First-principles data

Task: estimate the ωB97M-V/SMD//B3LYP-D4 with no outer waters result for [B(HO2)(OH)2] (solvent: water) (trigonal planar, singlet, ligand bound by 1 O, protonated at O; ligand, in any protonation state: peroxide).
Answer: IAO partial charge of B 1.01 e, intrinsic atomic orbital (IAO) charge of the HO2 ligand -0.38 e, average OH ligand charge (IAO) -0.32 e and most positive H atomic charge (IAO) 0.437 e

Q: What does DFT-HSE06 give for a carbon dangling bond with three silicon back bonds near the interface between SiO2 and the polar surfaces of 4H-SiC (0.8 Å into the 4H-SiC from interface 2, the C face, (000-1), of 4H-SiC against SiO2, total charge 0, reaction: C-H + H2O → C-OH + H2) (remark: one path at one site in one model; an end point may not be fully relaxed; the reactants have a lower arrangement; not checked against measurements)?
A: The forward energy barrier is 6.20 eV and the energy difference between final and initial states, E_f − Ei is 2.34 eV.